According to HSE06 with spin-orbit coupling where it matters, at 300 K, Hf3OS5 (Cm) (carriers: electrons) has an electron density-of-states effective mass (HSE06) of 1.50 m_e.
According to r²SCAN+rVV10, Cd2AsP (P21/c) has a bulk elastic modulus of 66 GPa.
According to r2SCAN meta-GGA, Zn5Ga12O2N14 (Pnnm) has a D_calc of 5.91 g/cc, an E_hull (compound itself excluded from the hull) of 28 meV/atom and an atomization energy per atom of 4.11 eV/atom.
According to DFT-LDA, AcBaO₆ScZr (C2/m) has a net spin moment of 0.00 Bohr magnetons per atom.
At the r2SCAN meta-GGA level, Gd₂O₄Sr (Pnma) shows a bulk elastic modulus of 107 GPa.
At the r2SCAN meta-GGA level, Be₂Ni₃Zn (P4/mmm) shows an enthalpy of formation of -0.39 eV/atom.
At the DFT (PBEsol) level, AlMgN₈Ti₆ (Fm3̄m) shows a D_calc of 5.06 g/cc, an E_hull (compound itself excluded from the hull) of 47 meV/atom and a D(E_F) of 0.27 per eV per atom.
At the r2SCAN meta-GGA level, half-Heusler NiSiTi (temperature: 300, grain: 20) shows a κ_L,c(300 K) from DFT (r2SCAN) + phonon BTE of 38.34 W/(m K).
According to PBE0, Ba₂O₁₆Te₇ (C2) has a calculated minimum direct energy gap of 4.87 eV, a calculated electronic band gap E_g with SOC included of 4.63 eV, a D_calc of 5.35 g/cc and an E_hull (compound itself excluded from the hull) of 71 meV/atom.
According to r²SCAN+rVV10, Cs₂Hg₂MgTe₄ (C2/c) has a calculated band-gap energy of 1.62 eV.
According to r²SCAN+rVV10, InS (R3m) has a rigidity modulus of 18 GPa and an elastic modulus (E) of 45 GPa.
According to r2SCAN meta-GGA, SSn₃Zr₅ (P6₃/mcm) has an enthalpy of formation of -0.98 eV/atom.
At the r2SCAN meta-GGA level, S₂Sm (C2/m) shows a volume per atom of 24.3 Å3/atom.
At the r²SCAN, for the best-conducting or the mean polarisation level, BaSeF (C2/m) shows a threshold energy for interband transitions to give ε″ = 1 (most conductive or averaged polarisation) of 0.49 eV and an energy ħω_pl of the lowest plasma resonance (highest-conductivity or mean polarisation) of 1.76 eV.
According to r2SCAN meta-GGA, Br₄Ni₂SeTeV₂ (P3m1) has an enthalpy of formation of -0.87 eV/atom.
At the DFT-LDA level, F₅Hg₂Te (Cm) shows a net spin moment of 0.00 Bohr magnetons per atom.